Formula & Space group & System & Theory & Remark & E$_{vac}$ − E$_F$ [eV] \\
\hline
ZrNb$_2$Te$_6$ & C2/m & sheet, 2L & r2SCAN+D3(BJ) & - & 4.89 \\
CrPd$_3$Cu$_3$ & P6$_3$/m & (0001) surface, 6.6-Å-thick slab & HSE06 & not the ground state; doubtful: the cells may be in different spin or electronic states, so their differences needn't come from the stated change & 4.81 \\
Ca$_3$Mg$_4$ & P6$_3$/m & (0001) surface, 10.9-Å-thick slab & PBEsol & - & 3.26 \\
LaPdSb$_2$ & - & (100) film, ~9 Å thick, outermost Sb replaced by Bi & optPBE-vdW & - & 3.87 \\
V$_8$Cr & I4/mmm & (101) surface, 5.6-Å-thick slab & LDA & - & 4.07 \\
CaCoSb2 & P4/nmm & (100) surface, 8.5 Å film & vdW-DF & doubtful & 3.68 \\
RbCrSe$_2$ & R$\bar{3}$m & (11$\bar{2}$0) surface, 3.8-Å-thick slab & PBEsol & - & 3.34 \\
Sr$_2$O$_5$I & C2 & (100) surface, 4.5-Å-thick slab & vdW-DF-cx & - & 2.46 \\